{"compound": "CsNa2Ag3Sb2", "space_group": "No. 166", "system": "temperature: 300", "method": "r²SCAN+rVV10", "maximum directional lattice thermal conductivity at room temperature from the Boltzmann transport equation with r2SCAN [W/m·K]": 0.75, "smallest principal value of the lattice thermal conductivity tensor at room temperature from the Boltzmann transport equation with r²SCAN [W/m·K]": 0.62, "κL anisotropy (max/min) at room temperature from the r²SCAN phonon BTE": 1.20, "r2SCAN-BTE orientationally averaged lattice thermal conductivity at room temperature in the isotopically pure limit [W/m·K]": 0.71, "average frequency-normalised phonon broadening at room temperature from r2SCAN including dispersion interactions [%]": 5.1, "relative coherence contribution to the lattice thermal conductivity at room temperature (dispersion-corrected r2SCAN) [%]": 15}
{"compound": "IrPS", "space_group": "No. 29", "system": "temperature: 300", "method": "r2SCAN", "maximum directional lattice thermal conductivity at room temperature from the Boltzmann transport equation with r2SCAN [W/m·K]": 55.15, "smallest principal value of the lattice thermal conductivity tensor at room temperature from the Boltzmann transport equation with r²SCAN [W/m·K]": 45.90, "κL anisotropy (max/min) at room temperature from the r²SCAN phonon BTE": 1.20, "r2SCAN-BTE orientationally averaged lattice thermal conductivity at room temperature in the isotopically pure limit [W/m·K]": 52.45, "mean phonon Γ/ω at room temperature (r2SCAN BTE) [%]": 0.2, "coherence fraction κC/(κP + κC) at room temperature from r2SCAN BTE calculations [%]": 0.0}
{"compound": "Li6BeAlSi", "space_group": "No. 187", "method": "r2SCAN", "V/N [A^3/atom]": 14.3}
{"compound": "CsInTiCl6", "space_group": "No. 216", "method": "HSE06", "calculated E_gap [eV]": 1.99}